{"compound": "L21 AlCo2Nb", "system": "silver at the niobium position, site fraction 1/8", "method": "PBEsol+DMFT", "largest lasting moment of a d shell in the paramagnet [μB]": 0.563, "largest instantaneous moment of a d shell [μB]": 1.706}
{"compound": "Cs2F4V", "space_group": "I4/mmm", "system": "(001) face, 14.6-Å-thick slab", "method": "PBEsol+DMFT", "remark": "not the ground state", "largest lasting moment of a d shell in the paramagnet [μB]": 2.966, "largest instantaneous moment of a d shell [μB]": 3.001}